DFT results

Formula & Symmetry & Case & Theory & Remark & Result \\
\hline
W$_3$NbS$_5$Te$_3$ & P3m1 & P incorporated on the S sublattice (site 3 of 5), 1 in 15 & PET-OMat-S (machine-learned potential) & doubtful: it includes the strain energy of another functional's geometry & substitution energy 1.13 eV \\
Cu$_3$Y$_2$Si & Fmmm & neutral vacant Y site (next to 8 Cu and 4 Si), 36-atom cell & r2SCAN+SOC & - & N(E) within ~0.4 eV of E$_F$ 0.536 states/eV per atom \\
PtRh$_2$Sc & P4/mmm & Ag incorporated on the Rh sublattice, 12.5% Ag & r²SCAN & - & a 3.953 Å; lattice constant c 3.920 Å; average distance from the impurity site to the 12 nearest atoms 2.817 Å; relative variation of the volume per atom 1.497 % \\
CuRh$_3$ & I4/mmm & - & HSE & doubtful: it includes the strain energy of another functional's geometry & E$_f$ 0.08 eV/atom \\
ordered ZrSb$_{0.5}$P$_{0.5}$ & P6$_3$/mmc & (11-20) surface plane, 9.5 Å film & r2SCAN+SOC & doubtful: it includes the strain energy of another functional's geometry & surface energy σ 1.60 J m⁻² \\
AuPt$_3$La$_4$ & Pm-3m & neutral vacant Au site, 32-atom cell & HSE & - & N(E) within ~0.4 eV of E$_F$ 0.443 states/eV per atom \\
CuPt$_2$SrSi$_2$ & P-3m1 & (10-10) surface plane, 10.8 Å film & HSE & - & computed energy band gap 0.00 eV \\
In6P4AsSb & C2 & neutral P vacancy (site 3 of 4), 36-atom cell & r²SCAN & - & computed gap between the highest occupied and lowest unoccupied levels 0.000 eV \\
Y4InSe3 & I4/mmm & - & r²SCAN & - & bulk modulus B 71 GPa \\
Al$_2$Ga$_5$Sb$_7$ & Cm & In incorporated on the Ga sublattice (site 5 of 5), 1 in 15 & GGA-PBEsol & - & a 7.522 Å; length of lattice vector b 4.341 Å; lattice constant c 24.95 Å; average distance from the impurity site to the 4 nearest atoms 2.785 Å; relative variation of the volume per atom 0.926 % \\
AgNa$_2$AsS$_4$ & I-4 & - & r²SCAN & - & conduction-band effective mass 1.15 mₑ \\
PtPdGe & P4/nmm & (100) surface plane, 9.6 Å film & r²SCAN & - & vacuum work function 4.89 eV \\
Al$_2$Ga$_2$BAs$_5$ & R3m & Sn incorporated on the Al sublattice (site 2 of 2), 1 in 8 & r²SCAN & doubtful & substitution energy 2.10 eV \\
HfBi$_2$SrO$_6$ & R3 & neutral Li interstitial, 30-atom cell & DD-RSH-CAM & doubtful: a hybrid seldom loses a moment, so this one has probably kept a false state from its start & computed maximum bandgap in the neighbourhood of the Fermi energy 2.355 eV; computed gap between the highest occupied and lowest unoccupied levels 0.000 eV; net μ$_{spin}$ per cell 0.000 μ_B; max. atomic spin moment m$_s$ 0.000 μ_B \\
ordered In$_{0.2}$Ga$_{0.8}$As$_{0.6}$Sb$_{0.4}$ & R3m & (11-20) surface plane, 8.4 Å film & r²SCAN & - & computed minimum direct band gap 1.290 eV \\
4H-SnS2 & P63mc & Te substituting for Sn, 1 in 18 & r2SCAN+D3(BJ) & - & substitution energy 1.90 eV \\
MnLiNaS$_2$ & P1 & neutral Li on the Na site, 30-atom cell & PBEsol+DMFT & - & max. long-lived d moment (PM state) 4.758 μ_B; max. instantaneous d moment 4.783 μ_B \\
AlRh$_2$Mn & Fm-3m & (110) surface plane, 6.3 Å film & HISS & - & magnetic moment 1.28 μB/atom \\
Ti4Co7Ge6 & Im-3m & Sb substituting for Ge, 16.7% Sb & r²SCAN & - & a 7.676 Å; average distance from the impurity site to the 5 nearest atoms 2.501 Å; relative variation of the volume per atom 3.394 % \\
NaLi3N12 & C2/m & - & HSE & - & computed energy band gap 5.09 eV \\
Pd$_6$Pt$_6$S$_{23}$Cl & Cm & - & GGA-PBEsol & doubtful & max. atomic spin moment m$_s$ 0.000 μ_B \\
SnGe$_3$Pb$_5$C & R3m & - & HSE & - & N(E) within ~0.4 eV of E$_F$ 0.351 states/eV per atom \\
ordered Ga$_{0.75}$Al$_{0.25}$Se$_{0.75}$S$_{0.25}$ & P6$_3$mc & Ge incorporated on the Al sublattice, 1 in 6 & PBEsol+D3(BJ) & doubtful & net μ$_{spin}$ per cell 0.207 μ_B; max. atomic spin moment m$_s$ 0.041 μ_B \\
Ta2NbP3 & R32 & (10-10) surface, 9.9 Å film & GGA-PBEsol & - & computed energy band gap 0.00 eV \\